DFT results

| formula | case | theory | remark | result |
|---|---|---|---|---|
| polar orthorhombic (Pca21) HfO2 with La on 12.5% of the cation sites and Mo on 6.25% of the cation sites | stress-free, one quasi-random Hf26La4Mo2O64 cell, single domain, axis 1 the long one and 3 along the polarization as counted from fluorite | r2SCAN | not checked against measurements; uncertain, as one strain is very soft | piezoelectric constant d33 -3.2 pm/V; piezoelectric constant d31 -13.0 pm/V; piezoelectric constant d32 0.6 pm/V; piezoelectric constant d15 -7.4 pm/V; piezoelectric constant d24 7.1 pm/V |
| polar orthorhombic (Pca21) ZrO2 with Sr on 3.12% of the cation sites, compensating vacancies on 1.56% of the O sites and uncompensated vacancies on 3.12% of the O sites | stress-free, one quasi-random Zr31SrO61 cell, single domain, axis 1 the long one and 3 along the polarization as counted from fluorite | PBEsol | not checked against measurements | piezoelectric constant d33 -4.2 pm/V; piezoelectric constant d31 -0.1 pm/V; piezoelectric constant d32 -3.3 pm/V; piezoelectric constant d15 -1.8 pm/V; piezoelectric constant d24 9.5 pm/V; piezoelectric constant d33,f of a clamped film (along c) -5.37 pm/V |
| In and Gd co-doped wurtzite AlN (8.33% and 8.33% of cation sites, respectively) | stress-free, one quasi-random Al40In4Gd4N48 cell, single domain | LDA | the same calculation in r2SCAN+rVV10 missed its lab check | piezoelectric constant d33 7.3 pm/V; piezoelectric constant d31 -3.2 pm/V; piezoelectric constant d15 -4.5 pm/V; piezoelectric constant d33,f of a clamped film (along c) 4.99 pm/V |
| ZrO2 (polar orthorhombic, No. 29) doped with Y and V on 6.25% and 6.25% of the cation sites respectively | stress-free, one quasi-random Zr28Y2V2O64 cell, single domain, axis 1 the long one and 3 along the polarization as counted from fluorite | PBEsol | not checked against measurements; uncertain, as one strain is very soft; functionals disagree widely | piezoelectric constant d33 -0.6 pm/V |
| HfO2 (polar orthorhombic, No. 29) doped with Ba and Nb on 6.25% and 12.5% of the cation sites respectively | stress-free, one quasi-random Hf26Nb4Ba2O64 cell, single domain, axis 1 the long one and 3 along the polarization as counted from fluorite | HSE06 | not checked against measurements | piezoelectric constant d33 -3.1 pm/V; piezoelectric constant d31 -12.7 pm/V; piezoelectric constant d32 -3.4 pm/V; piezoelectric constant d15 -9.0 pm/V; piezoelectric constant d24 3.5 pm/V; piezoelectric constant d33,f of a clamped film (along c) -6.07 pm/V |
| HfO2 (polar orthorhombic, No. 29) doped with Ca and Nb on 6.25% and 12.5% of the cation sites respectively | stress-free, one quasi-random Hf26Nb4Ca2O64 cell, single domain, axis 1 the long one and 3 along the polarization as counted from fluorite | r2SCAN | not checked against measurements; linear only in small strains | piezoelectric constant d33 -1.6 pm/V; piezoelectric constant d31 -5.3 pm/V; piezoelectric constant d32 -1.9 pm/V; piezoelectric constant d15 -2.4 pm/V; piezoelectric constant d24 16.0 pm/V; piezoelectric constant d33,f of a clamped film (along c) -3.67 pm/V |
| wurtzite-type ZnO containing Sc at 12.5% of cation sites and charge-balancing cation vacancies at 6.25% of cation sites | stress-free, one quasi-random Zn39Sc6O48 cell, single domain | LDA | the same calculation in r2SCAN+rVV10 missed its lab check | piezoelectric constant d33 20.4 pm/V; piezoelectric constant d31 -8.2 pm/V; piezoelectric constant d15 -10.7 pm/V; piezoelectric constant d33,f of a clamped film (along c) 10.17 pm/V |
| Na and Al co-doped wurtzite ZnO (25% and 25% of cation sites, respectively) | stress-free, one quasi-random Zn24Na12Al12O48 cell, single domain | LDA | the same calculation in r2SCAN+rVV10 missed its lab check | piezoelectric constant d33 16.6 pm/V; piezoelectric constant d31 -7.4 pm/V; piezoelectric constant d15 -11.7 pm/V; piezoelectric constant d33,f of a clamped film (along c) 8.47 pm/V |